Computed values

crystal; space group; system; theory; remark; result
scheelite-type KO₄I; -; neutral V(I) defect, 24-atom supercell, referenced to the pure elements; revPBE+D3(BJ); doubtful: it includes the strain energy of another functional's geometry; defect formation energy 0.28 eV
Ga₂InP₂Sb; P3m1, #156; -; PBE; -; "unit cell dimension a 4.129 angstrom; lattice constant c 10.42 angstrom"
CdMgSSe; P3m1, #156; neutral S(Se) defect, 36-atom supercell, referenced to the pure elements; r2SCAN; -; defect formation energy -0.25 eV
Ti₂BiNaO₆; R3, #146; neutral V(Ti) defect (6-fold site), supercell of 30 atoms; PBE0; -; "theoretical ε(lowest unoccupied) − ε(highest occupied) 2.561 eV; total spin moment ms of the cell 2 Bohr magnetons; highest spin moment of any atom 0.708 Bohr magnetons"
SnGe; P3m1, #156; Mn(Sn) defect, 1 out of 18; LAK; doubtful: the moment doesn't fit the electron count, so bands are partly filled on this k-mesh; "total spin moment ms of the cell 3.74 Bohr magnetons; highest spin moment of any atom 4.001 Bohr magnetons"
beta-GaInO₃(100); -; 19.4 Å thin film; PBE; -; CBM depth below vacuum 5.04 eV
LaRu2Si2; I4/mmm; Pt substituting for Ru, 1 in 10; PBE; -; density of states within about 0.4 eV of the Fermi energy 0.468 states/eV per atom
1T-SnSe₂; -; sheet, 4-layer-thick film; MACE-MPA-0+D3(BJ) (machine-learned potential); -; energy of cleavage 0.39 J/m²